Computed values

[rev-vdW-DF2//r2SCAN+rVV10] bare Mo(110) slab, reaction MoO2Cl2 → MoO2Cl* + Cl* at a full inhibitor layer of 2,2,6,6-tetramethyl-3,5-heptanedione (enol) (bound by Hthd → C11H19O2* + ½ H2; 1.3 per nm²), less one molecule per cell,, 1.54 nm² cell (remark: not checked against measurements): reaction energy (from the separated reactants to the adsorbed products) = -5.05 eV
[r2SCAN+rVV10] bare Ru(0001) slab, reaction HBpin → C6H12BO2* + H* (by C-H scission; HBpin = pinacolborane), 1.01 nm² cell (remark: not checked against measurements; other bonds change too): reaction energy (from the separated reactants to the adsorbed products, with the surface annealed) = -2.48 eV